According to optB88-vdW//rev-vdW-DF2, the reaction Al(C2H5)2(hfac)* → Al(C2H5)(hfac)* + C2H5* on Al/Cu-terminated η2-CuAl(001) (axes b < c < a) (hfac: hexafluoroacetylacetonate) (remark: the same calculation in rev-vdW-DF2 missed its lab check) has an activation barrier from the adsorbed reactant of 0.60 eV and an energy of the transition state relative to the gas-phase reactant of -2.56 eV.
At the rev-vdW-DF2 level, the reaction NiCp(NO)* → Ni(NO)* + (Cp)* on Ni/Si-terminated NiSi(111) precovered with 1.9 (Cp) per nm² (1.54 nm² cell) (remark: this method missed its lab check on clean surfaces' barriers; the surface itself rearranges; only an estimate, as no saddle converged) shows an activation barrier from the adsorbed reactant of 1.51 eV and an energy of the transition state relative to the gas-phase reactant of -1.11 eV.
According to rev-vdW-DF2, the reaction Ru(Me-amd)2(CO)2* → Ru(Me-amd)(CO)2* + Me-amd* on Ru(0001) precovered with 15.7 Zn per nm² (1.59 nm² cell, Me-amd: N,N'-dimethylacetamidinate) (remark: this method missed its lab check on clean surfaces' barriers; DFT didn't follow the whole path) has an activation barrier from the adsorbed reactant of 0.55 eV and an energy of the transition state relative to the gas-phase reactant of -0.03 eV.
At the r2SCAN+rVV10//rev-vdW-DF2 level, the reaction CH3C* → CH3* + C* on Al-terminated D023-ZrAl3(110) (remark: the same calculation in rev-vdW-DF2 missed its lab check) shows an activation barrier from the adsorbed reactant of 1.42 eV.